Calculated properties

crystal & symmetry & system & theory & electronic permittivity, as AMSET was given it \\
\hline
ordered Ba0.75Sr0.25MoO4 & P1, No. 1 & - & perturbation theory (r2SCAN+U) & 3.4 \\
Y2BeO4 & Pnma, No. 62 & - & perturbation theory (r2SCAN) & 3.5 \\
CsLaTe2 & R-3m, No. 166 & - & perturbation theory (r2SCAN) & 5.5 \\
Ag2CdGeTe4 & Pc & temperature: 600, bands: hse06, carriers: holes, doping: 19 & perturbation theory (r2SCAN) & 10.3 \\